| Crystal | System | Functional | Remark | Result |
|---|---|---|---|---|
| gas-phase ligand exchange Mo(CH2CHCH2)Cp(CO)2 + AlCl3 → MoCpCl(CO)2 + Al(CH2CHCH2)Cl2 | - | ωB97M-V//ωB97X-D3(BJ) | - | Eckart transmission coefficient for the highest-energy transition state at 100 °C 1; Eckart transmission coefficient for the highest-energy transition state at 200 °C 1; Eckart transmission coefficient for the highest-energy transition state at 300 °C 1; Eckart transmission coefficient for the highest-energy transition state at 400 °C 1 |
| homogeneous gas-phase silylation step WF6 + Si2Cl6 → W(SiCl3)F5 + SiCl3F | - | ωB97M-V//ωB97X-D3(BJ) | - | Eckart transmission coefficient for the highest-energy transition state at 100 °C 1; Eckart transmission coefficient for the highest-energy transition state at 200 °C 1; Eckart transmission coefficient for the highest-energy transition state at 300 °C 1; Eckart transmission coefficient for the highest-energy transition state at 400 °C 1 |
| SiCl4 + HI → SiCl3I + HCl (gas-phase protonolysis) | - | ωB97M-V//ωB97X-D3(BJ) | - | Eckart transmission coefficient for the highest-energy transition state at 100 °C 1.1; Eckart transmission coefficient for the highest-energy transition state at 200 °C 1.1; Eckart transmission coefficient for the highest-energy transition state at 300 °C 1.1; Eckart transmission coefficient for the highest-energy transition state at 400 °C 1 |
| ligand-exchange pathway from Ga(CH3)3 + SiH2I2 to Ga(CH3)2I + SiH2ICH3 in the gas phase | - | ωB97M-V//ωB97X-D3(BJ) | - | Eckart transmission coefficient for the highest-energy transition state at 100 °C 1; Eckart transmission coefficient for the highest-energy transition state at 200 °C 1; Eckart transmission coefficient for the highest-energy transition state at 300 °C 1; Eckart transmission coefficient for the highest-energy transition state at 400 °C 1 |
| gas-phase oxidative addition of HI to Rh(CH2CHCH2)(CO)2 to form RhH(CH2CHCH2)I(CO)2 | - | ωB97M-V//ωB97X-D3(BJ) | - | Eckart transmission coefficient for the highest-energy transition state at 100 °C 1; Eckart transmission coefficient for the highest-energy transition state at 200 °C 1; Eckart transmission coefficient for the highest-energy transition state at 300 °C 1; Eckart transmission coefficient for the highest-energy transition state at 400 °C 1 |
| ligand-exchange pathway from TaI5 + Si2H6 to TaHI4 + SiH3SiH2I in the gas phase | - | ωB97M-V//ωB97X-D3(BJ) | - | Eckart transmission coefficient for the highest-energy transition state at 100 °C 1; Eckart transmission coefficient for the highest-energy transition state at 200 °C 1; Eckart transmission coefficient for the highest-energy transition state at 300 °C 1; Eckart transmission coefficient for the highest-energy transition state at 400 °C 1 |
| gas-phase reaction HfI4 + Si(OH)3(Si(OH)3) → Hf(Si(OH)3)I3 + SiI(OH)3 | second reactant: a molecular model of an oxygen vacancy, which is an Si-Si bond; surface modeled: silica | ωB97M-V//ωB97X-D3(BJ) | another of the model's groups binds in the highest saddle, which may lie too low | Eckart transmission coefficient for the highest-energy transition state at 100 °C 1; Eckart transmission coefficient for the highest-energy transition state at 200 °C 1; Eckart transmission coefficient for the highest-energy transition state at 300 °C 1; Eckart transmission coefficient for the highest-energy transition state at 400 °C 1 |
| the gas-phase reaction MoOCl4 + HOSiH2OSiH2OH → MoO(OSiH2OSiH2OH)Cl3 + HCl | second reactant: a molecular model of a pair of neighbouring silanols; surface modeled: silica | ωB97M-V//ωB97X-D3(BJ) | - | Eckart transmission coefficient for the highest-energy transition state at 100 °C 0.67; Eckart transmission coefficient for the highest-energy transition state at 200 °C 0.70; Eckart transmission coefficient for the highest-energy transition state at 300 °C 0.72; Eckart transmission coefficient for the highest-energy transition state at 400 °C 0.74 |
| gas-phase oxidative addition of HCl to Ir(CH2CHCH2)(CO)3 to form IrH(CH2CHCH2)Cl(CO)3 | - | ωB97M-V//ωB97X-D3(BJ) | - | Eckart transmission coefficient for the highest-energy transition state at 100 °C 1.4; Eckart transmission coefficient for the highest-energy transition state at 200 °C 1.2; Eckart transmission coefficient for the highest-energy transition state at 300 °C 1.1; Eckart transmission coefficient for the highest-energy transition state at 400 °C 1.1 |
| gas-phase oxidative addition of CH3OH to Ru(CO)3 to form RuH(CH3O)(CO)3 | - | ωB97M-V//ωB97X-D3(BJ) | - | Eckart transmission coefficient for the highest-energy transition state at 100 °C 1; Eckart transmission coefficient for the highest-energy transition state at 200 °C 1; Eckart transmission coefficient for the highest-energy transition state at 300 °C 1; Eckart transmission coefficient for the highest-energy transition state at 400 °C 1 |
| the gas-phase abstraction Ni(tmeda)Cl2 + CH3 → Ni(CH3N(CH2)CH2CH2N(CH3)CH3)Cl2 + CH4 | tmeda: tetramethylethylenediamine | ωB97M-V//ωB97X-D3(BJ) | spin-contaminated | Eckart transmission coefficient for the highest-energy transition state at 100 °C 7.4; Eckart transmission coefficient for the highest-energy transition state at 200 °C 2.9; Eckart transmission coefficient for the highest-energy transition state at 300 °C 2; Eckart transmission coefficient for the highest-energy transition state at 400 °C 1.6 |
| gas-phase oxidative addition Ru(C2H5)Cp(CO) + HCl → RuH(C2H5)CpCl(CO) | - | ωB97M-V//ωB97X-D3(BJ) | - | Eckart transmission coefficient for the highest-energy transition state at 100 °C 1.2; Eckart transmission coefficient for the highest-energy transition state at 200 °C 1.1; Eckart transmission coefficient for the highest-energy transition state at 300 °C 1.1; Eckart transmission coefficient for the highest-energy transition state at 400 °C 1.1 |
| gas-phase reaction MoCl5 + Si(NH2)4 → Mo(NHSi(NH2)3)Cl4 + HCl | second reactant: a molecular model of an amino group; surface modeled: silicon nitride | ωB97M-V//ωB97X-D3(BJ) (ωB97X-V for some structures) | another of the model's groups binds in the highest saddle, which may lie too low | Eckart transmission coefficient for the highest-energy transition state at 100 °C 1; Eckart transmission coefficient for the highest-energy transition state at 200 °C 1; Eckart transmission coefficient for the highest-energy transition state at 300 °C 1; Eckart transmission coefficient for the highest-energy transition state at 400 °C 1 |
| homogeneous gas-phase silylation step SnCl4 + SiHCl3 → Sn(SiCl3)Cl3 + HCl | - | ωB97M-V//ωB97X-D3(BJ) | - | Eckart transmission coefficient for the highest-energy transition state at 100 °C 3; Eckart transmission coefficient for the highest-energy transition state at 200 °C 1.9; Eckart transmission coefficient for the highest-energy transition state at 300 °C 1.5; Eckart transmission coefficient for the highest-energy transition state at 400 °C 1.3 |
| the gas-phase oxidative addition Ni(PF3)3 + HCl → NiHCl(PF3)3 | - | ωB97M-V//ωB97X-D3(BJ) | - | Eckart transmission coefficient for the highest-energy transition state at 100 °C 1.3; Eckart transmission coefficient for the highest-energy transition state at 200 °C 1.2; Eckart transmission coefficient for the highest-energy transition state at 300 °C 1.1; Eckart transmission coefficient for the highest-energy transition state at 400 °C 1.1 |
| gas-phase abstraction from Ga(C2H5)3 by atomic hydrogen to form Ga(C2H4)(C2H5)2 and H2 | - | ωB97M-V//ωB97X-D3(BJ) | - | Eckart transmission coefficient for the highest-energy transition state at 100 °C 1.5; Eckart transmission coefficient for the highest-energy transition state at 200 °C 1.3; Eckart transmission coefficient for the highest-energy transition state at 300 °C 1.2; Eckart transmission coefficient for the highest-energy transition state at 400 °C 1.1 |
| gas-phase reaction HfCp2Cl2 + SiH(OSiH3)3 → Hf(Si(OSiH3)3)CpCl2 + CpH | second reactant: a molecular model of a hydride; surface modeled: silica | ωB97M-V//ωB97X-D3(BJ) | - | Eckart transmission coefficient for the highest-energy transition state at 100 °C 1; Eckart transmission coefficient for the highest-energy transition state at 200 °C 1; Eckart transmission coefficient for the highest-energy transition state at 300 °C 1; Eckart transmission coefficient for the highest-energy transition state at 400 °C 1 |
| ligand-exchange pathway from B(CH3)3 + AlCl3 to BCl(CH3)2 + Al(CH3)Cl2 in the gas phase | - | ωB97M-V//ωB97X-D3(BJ) | - | Eckart transmission coefficient for the highest-energy transition state at 100 °C 1; Eckart transmission coefficient for the highest-energy transition state at 200 °C 1; Eckart transmission coefficient for the highest-energy transition state at 300 °C 1; Eckart transmission coefficient for the highest-energy transition state at 400 °C 1 |
| gas-phase oxidative addition Ir(MeCp) + H2O → IrH(MeCp)(OH) | - | ωB97M-V//ωB97X-D3(BJ) | - | κ_Eckart (singlet path, highest TS, 100 °C) 1; κ_Eckart (singlet path, highest TS, 200 °C) 1; κ_Eckart (singlet path, highest TS, 300 °C) 1; κ_Eckart (singlet path, highest TS, 400 °C) 1 |
| HfF4 + HCl → HfClF3 + HF (gas-phase protonolysis) | - | ωB97M-V//ωB97X-D3(BJ) | - | Eckart transmission coefficient for the highest-energy transition state at 100 °C 1; Eckart transmission coefficient for the highest-energy transition state at 200 °C 1; Eckart transmission coefficient for the highest-energy transition state at 300 °C 1; Eckart transmission coefficient for the highest-energy transition state at 400 °C 1 |
| gas-phase reaction Ru(chd)(CO)2 + Si(NH2)4 → RuH(NHSi(NH2)3)(chd)(CO)2 | second reactant: a molecular model of an amino group; surface modeled: silicon nitride; chd: 1,3-cyclohexadiene | ωB97M-V//ωB97X-D3(BJ) | - | Eckart transmission coefficient for the highest-energy transition state at 100 °C 2.1; Eckart transmission coefficient for the highest-energy transition state at 200 °C 1.6; Eckart transmission coefficient for the highest-energy transition state at 300 °C 1.4; Eckart transmission coefficient for the highest-energy transition state at 400 °C 1.2 |
| gas-phase oxidative addition Pt(CH3)2(cod) + NH3 → PtH(CH3)2(NH2)(cod) | cod: 1,5-cyclooctadiene | ωB97M-V//ωB97X-D3(BJ) | - | Eckart transmission coefficient for the highest-energy transition state at 100 °C 2.2; Eckart transmission coefficient for the highest-energy transition state at 200 °C 1.6; Eckart transmission coefficient for the highest-energy transition state at 300 °C 1.4; Eckart transmission coefficient for the highest-energy transition state at 400 °C 1.3 |
| Ga(CH3)3 + HCl → Ga(CH3)2Cl + CH4 (gas-phase protonolysis) | - | ωB97M-V//ωB97X-D3(BJ) | - | Eckart transmission coefficient for the highest-energy transition state at 100 °C 1.6; Eckart transmission coefficient for the highest-energy transition state at 200 °C 1.3; Eckart transmission coefficient for the highest-energy transition state at 300 °C 1.2; Eckart transmission coefficient for the highest-energy transition state at 400 °C 1.2 |
| gas-phase protolysis MoO2Cl2 + CH3CH(CH3)OH → MoO2(CH3CH(CH3)O)Cl + HCl | - | ωB97M-V//ωB97X-D3(BJ) | - | Eckart transmission coefficient for the highest-energy transition state at 100 °C 1.4; Eckart transmission coefficient for the highest-energy transition state at 200 °C 1.3; Eckart transmission coefficient for the highest-energy transition state at 300 °C 1.2; Eckart transmission coefficient for the highest-energy transition state at 400 °C 1.1 |
| gas-phase protolysis CoCp(CO)2 + N2H4 → Co(NH2NH)(CO)2 + CpH | - | ωB97M-V//ωB97X-D3(BJ) | - | Eckart transmission coefficient for the highest-energy transition state at 100 °C 4; Eckart transmission coefficient for the highest-energy transition state at 200 °C 2.3; Eckart transmission coefficient for the highest-energy transition state at 300 °C 1.7; Eckart transmission coefficient for the highest-energy transition state at 400 °C 1.5 |
| CrO2Cl2 + HCOOH → CrO2(HCOO)Cl + HCl (gas-phase protonolysis) | - | ωB97M-V//ωB97X-D3(BJ) | - | Eckart transmission coefficient for the highest-energy transition state at 100 °C 1; Eckart transmission coefficient for the highest-energy transition state at 200 °C 1; Eckart transmission coefficient for the highest-energy transition state at 300 °C 1; Eckart transmission coefficient for the highest-energy transition state at 400 °C 1 |
| gas-phase oxidative addition Pt(acac)2 + Si2H6 → Pt(SiH3)2(acac)2 | acac: acetylacetonate | ωB97M-V//ωB97X-D3(BJ) | - | Eckart transmission coefficient for the highest-energy transition state at 100 °C 1.1; Eckart transmission coefficient for the highest-energy transition state at 200 °C 1; Eckart transmission coefficient for the highest-energy transition state at 300 °C 1; Eckart transmission coefficient for the highest-energy transition state at 400 °C 1 |
| the gas-phase ligand exchange SiF4 + AlH3 → SiHF3 + AlH2F | - | ωB97M-V//ωB97X-D3(BJ) | - | Eckart transmission coefficient for the highest-energy transition state at 100 °C 1; Eckart transmission coefficient for the highest-energy transition state at 200 °C 1; Eckart transmission coefficient for the highest-energy transition state at 300 °C 1; Eckart transmission coefficient for the highest-energy transition state at 400 °C 1 |
| homogeneous gas-phase silylation step RuCl2(CO)3 + Si2H6 → Ru(SiH3)Cl(CO)3 + SiH3Cl | - | ωB97M-V//ωB97X-D3(BJ) | - | Eckart transmission coefficient for the highest-energy transition state at 100 °C 1; Eckart transmission coefficient for the highest-energy transition state at 200 °C 1; Eckart transmission coefficient for the highest-energy transition state at 300 °C 1; Eckart transmission coefficient for the highest-energy transition state at 400 °C 1 |
| ligand-exchange pathway from GeCl4 + SiH3N(CH3)2 to GeCl3N(CH3)2 + SiH3Cl in the gas phase | - | ωB97M-V//ωB97X-D3(BJ) | - | Eckart transmission coefficient for the highest-energy transition state at 100 °C 1; Eckart transmission coefficient for the highest-energy transition state at 200 °C 1; Eckart transmission coefficient for the highest-energy transition state at 300 °C 1; Eckart transmission coefficient for the highest-energy transition state at 400 °C 1 |
| bimolecular gas-phase addition step NH3 + MoO2Cl2 → MoO(NH2)(OH)Cl2 | - | ωB97M-V//ωB97X-D3(BJ) | - | Eckart transmission coefficient for the highest-energy transition state at 100 °C 2.9; Eckart transmission coefficient for the highest-energy transition state at 200 °C 1.9; Eckart transmission coefficient for the highest-energy transition state at 300 °C 1.5; Eckart transmission coefficient for the highest-energy transition state at 400 °C 1.3 |
| gas-phase reaction Hf(N(CH3)2)3Cp + HOSiH2OSiH2OH → Hf(OSiH2OSiH2OH)(N(CH3)2)3 + CpH | second reactant: a molecular model of a pair of neighbouring silanols; surface modeled: silica | ωB97M-V//ωB97X-D3(BJ) | another of the model's groups binds in the highest saddle, which may lie too low | Eckart transmission coefficient for the highest-energy transition state at 100 °C 2.4; Eckart transmission coefficient for the highest-energy transition state at 200 °C 1.8; Eckart transmission coefficient for the highest-energy transition state at 300 °C 1.5; Eckart transmission coefficient for the highest-energy transition state at 400 °C 1.4 |